Calculated properties

With r2SCAN+U, we obtain for cubic KCoF₃ a harmonic volumetric heat capacity at 298 K (r2SCAN+U) of 2.75 MJ/(m³·K).